Calculated properties

We ran PET-OMat-S (machine-learned potential) on hexagonal Nb4B2SnGe (P-6m2, hexagonal) and found that its incompressibility is 155 GPa.
When LaRh2Si2 (I4/mmm) is calculated with r²SCAN, the near-Fermi-level density of states (DOS, window half-width ≈ 0.2 eV) is 0.489 states/eV per atom.
When rhombohedral LaTlSSe (R3m, rhombohedral) is calculated with SevenNet-0 (machine-learned potential) (remark: without LO-TO splitting), the top zone-centre optical mode is 195 cm^-1.
We ran MS-B86bl on a neutral Sc vacancy in Mg3Sc2Au2Zn (P-4m2) (32-atom cell) and found that its near-Fermi-level density of states (DOS, window half-width ≈ 0.4 eV) is 0.542 states/eV per atom.
We ran r²SCAN on a Ta-on-W substitution (Ta_W) (site 1 of 2) in tetragonal MgW4Ir5 (P4/mmm, tetragonal) (substitution level 1/16) (remark: doubtful) and found that its near-Fermi-level density of states (DOS, window half-width ≈ 0.4 eV) is 0.547 states/eV per atom.
When a P-on-S substitution (P_S) (site 3 of 5) in rhombohedral MgPb2Sn2S5 (R3m, rhombohedral) (substitution level 1/15) is calculated with r²SCAN, the lattice parameter a is 4.028 angstrom, the unit-cell parameter c is 51.20 angstrom, the ⟨d⟩ from the doped site to its 6 NNs is 2.775 angstrom and the change in cell volume per atom is -0.310 %.
When Ti2RhPtGa2 (P-6m2) is calculated with r²SCAN, the formation energy per atom is -0.8 eV atom⁻¹.
We ran HSE03+SOC on the (110) face of orthorhombic ScTaCo2Bi2 (Pmn21, orthorhombic) (7.7 Å slab) and found that its CBM depth below vacuum is 3.5 eV.
When orthorhombic RbCa2Cl5 (Immm, orthorhombic) is calculated with PBEsol, the formation energy per atom is -2.4 eV atom⁻¹.
We ran HSE06 on the (001) surface of FeAs4 (C2/m) (4.6 Å film) and found that its computed band-gap energy is 0.0 eV.
When a neutral O interstitial defect (O_i) in tetragonal MgCu5Ga2 (P4/mmm, tetragonal) (32-atom supercell, referenced to the pure elements) is calculated with r²SCAN, the formation enthalpy is -2.0 eV.
We ran LDA (VWN) on the (0001) surface of V4Mo (R-3m) (17.4 Å film) (remark: doubtful: it includes the strain energy of another functional's geometry) and found that its surface energy is 3.3 J/m^2.
When a neutral missing Zn atom (v_Zn) in cubic YRhZn4 (F-43m, cubic) (24-atom supercell, referenced to the pure elements) is calculated with HSE06 (remark: doubtful: it includes the strain energy of another functional's geometry), the formation enthalpy is 1.5 eV.
We ran r²SCAN on monoclinic Ca2AgGaN (P21/m, monoclinic) and found that its near-Fermi-level density of states (DOS, window half-width ≈ 0.2 eV) is 0.296 states/eV per atom.
When the (110) face of tetragonal La2AuGe (P4/mmm, tetragonal) (5.1 Å slab) is calculated with r²SCAN, the near-Fermi-level density of states (DOS, window half-width ≈ 0.2 eV) is 0.982 states/eV per atom.
When a Fe-on-Co substitution (Fe_Co) (site 2 of 3) in orthorhombic Sr2RuCo3Ge4 (C222, orthorhombic) (substitution level 1/9) is calculated with r²SCAN, the near-Fermi-level density of states (DOS, window half-width ≈ 0.4 eV) is 0.541 states/eV per atom.